NbLiO3 (space group C2/c) by LDA (remark: doubtful: it includes the strain energy of another functional's geometry) => formation energy -2.90 eV/atom [observed: NbLiO3 (R3c): formation enthalpy = -1338 kJ/mol, or -2.774 eV/atom]
AlAg2SrSb (space group I4mm) by PET-OMat-S (machine-learned potential) => lowest zone-center optical phonon frequency (negative if imaginary) 58.04 cm^-1